{"compound": "ZrTi2TaGe2", "space_group": "P4mm", "method": "HSE06", "calculated electronic band gap [eV]": 0.00}
{"compound": "Co3Ag2Al (100)", "space_group": "C2/m", "system": "12.2 Å film", "method": "PBEsol", "average distance from each atom to its closest neighbor [Å]": 2.478, "distance between the top and bottom atomic planes of the slab [Å]": 10.93, "smallest interatomic separation [Å]": 2.353}
{"compound": "Rb2TaF2Br4 (110)", "space_group": "C2/m", "system": "5.9 Å film", "method": "r2SCAN", "average distance from each atom to its closest neighbor [Å]": 2.457, "distance between the top and bottom atomic planes of the slab [Å]": 3.626, "smallest interatomic separation [Å]": 1.920}
{"compound": "Pd5Au", "space_group": "C2/m", "method": "PBEsol", "mean atomic volume [Å3/atom]": 14.9}
{"compound": "Mg2V3O8 (100)", "space_group": "C2/m", "system": "14.6 Å film", "method": "PBEsol", "density of states N(E) averaged over approximately E_F ± 0.2 eV [states/eV per atom]": 0.229, "spin polarisation near the Fermi level [%]": 85.38, "maximum atom-resolved spin moment [μB]": 0.777}
{"compound": "Zr2AuC (001)", "space_group": "Cmcm", "system": "4.7 Å film", "method": "r2SCAN+SOC", "remark": "doubtful: it includes the strain energy of another functional's geometry", "surface formation energy [J/m^2]": 1.62}
{"compound": "Ti8AlSb2", "space_group": "C2/m", "system": "(110) surface, 11.8 Å film", "method": "MS-PBEl", "E_vac − E_F [eV]": 3.55}
{"compound": "TaMoRhCo", "space_group": "Fmmm", "method": "HSE06", "bulk modulus B_0 [GPa]": 270}
{"compound": "ZrNi2Ge3 (101)", "space_group": "I4/mmm", "system": "7.7 Å film", "method": "r2SCAN", "E_vac − E_F [eV]": 4.83}
{"compound": "Ge", "space_group": "P4_32_12", "experiment": "bulk modulus = 76 GPa (Ge-III, st12, pressure derivative fixed at 5, compression)", "method": "PET-OMAD-S (machine-learned potential)", "bulk modulus B_0 [GPa]": 55}
{"compound": "GaAl6As7", "space_group": "I-4m2", "system": "neutral missing As atom (site 2 of 4), 28-atom cell, from the pure elements", "method": "r2SCAN+rVV10", "remark": "doubtful: it includes the strain energy of another functional's geometry", "defect formation enthalpy ΔH_f [eV]": 4.30}
{"compound": "Ta2WAl", "space_group": "P4/mmm", "system": "neutral Al vacancy, 32-atom cell", "method": "HSE12s", "density of states N(E) averaged over approximately E_F ± 0.4 eV [states/eV per atom]": 0.491}
{"compound": "Mg4Bi3", "space_group": "I-43d", "method": "LDA", "density of states N(E) averaged over approximately E_F ± 0.4 eV [states/eV per atom]": 0.503}
{"compound": "SnSi6C", "space_group": "P3m1", "method": "HSE06", "remark": "doubtful", "density of states N(E) averaged over approximately E_F ± 0.4 eV [states/eV per atom]": 0.105}
{"compound": "BaPdP (11-20)", "space_group": "P-6m2", "system": "6.2 Å film", "method": "HSE06", "remark": "doubtful: it includes the strain energy of another functional's geometry", "surface formation energy [J/m^2]": 0.81}
{"compound": "BaYZn2Ge2", "system": "slab model of the (11-20) surface, about 8 Å thick (on the ordered crystal's own axes)", "method": "r2SCAN", "density of states N(E) averaged over approximately E_F ± 0.2 eV [states/eV per atom]": 0.685}